Calculated properties

compound; space group; system; functional; conduction-band effective mass [m0]; experiment
O₃Sb₂; P6₃mc; under 8 GPa; MS-B86bl; 0.33; -
SrO; P63/mmc; +2% biaxial strain in the (11-20) plane; WC; 0.33; unstrained SrO (Fm-3m): electron mass = 0.77 m_e (polaron, Hall mobility)
F₃₀O₆S₇; R3̄; -; rVV10; 2.16; -
CdMgSe₆Zn₄; P3m1; -; DFT (PBEsol); 0.10; -